DFT results

- Cu(0.18% Zr) with Σ5(310) grain boundaries and 80 nm grain size: PBE activation and segregation energies in a Korhonen-type stress, solute and void model log₁₀ of the time to failure in hours 6.36